First-principles data

Crystal  Case  Method  Remark  Result
N vacancy near the SiO2/Si3N4 interface  0.3 Å from interface 2 in a-Si3N4, coordinated by 3 Si  HSE06 hybrid DFT  one site in one model; this method missed its lab check  transition level above valence band of amorphous Si3N4 (+1/-1) 2.69 eV; transition level below conduction band of amorphous Si3N4 (+1/-1) 1.76 eV; transition level above valence band of amorphous SiO2 (+1/-1) 5.02 eV; transition level below conduction band of amorphous SiO2 (+1/-1) 2.45 eV
N vacancy near the interface of Si3N4 deposited on the polar faces of Al0.25Ga0.75N  d = 5.8 Å from interface 2 into Al0.25Ga0.75N, (000-1) N-face of Al0.25Ga0.75N abutting Si3N4, NN: 2 Al + 2 Ga  HSE06 hybrid DFT  one site in one model; this method missed its lab check  transition level above valence band of amorphous Si3N4 (+2/+1) 0.51 eV; transition level below conduction band of amorphous Si3N4 (+2/+1) 3.93 eV; transition level above valence band of Al0.25Ga0.75N (+1/0) 3.69 eV; transition level below conduction band of Al0.25Ga0.75N (+1/0) 0.03 eV; transition level above valence band of amorphous Si3N4 (+1/0) 3.29 eV; transition level below conduction band of amorphous Si3N4 (+1/0) 1.15 eV
N vacancy near the interface of Si3N4 deposited on the polar faces of GaN  1.4 Å into the GaN from interface 1 (Ga-face (0001) GaN against Si3N4), site bonded to 4 Ga  HSE06 hybrid DFT  one site in one model; a metastable level; this method missed its lab check  transition level above valence band of amorphous Si3N4 (+2/+1) -0.18 eV; transition level below conduction band of amorphous Si3N4 (+2/+1) 4.62 eV
near-interface N vacancy in Si3N4/Si(111)  5.1 Å from interface 2 in a-Si3N4, coordinated by 3 Si  HSE06 hybrid DFT  one site in one model; one charge is only metastable; not converged with the cell's size; this method missed its lab check  transition level above valence band of amorphous Si3N4 (+1/-1) 2.54 eV; transition level below conduction band of amorphous Si3N4 (+1/-1) 1.90 eV
an N vacancy near the interface of amorphous Al2O3 on amorphous Si3N4  0.2 Å into the amorphous Si3N4 from interface 2, at a site bonded to 2 Al + 2 Si  r2SCAN meta-GGA  one site in one model; a metastable level in HSE06; the same calculation in HSE06 missed its lab check  transition level above valence band of amorphous Si3N4 (+1/0) 1.02 eV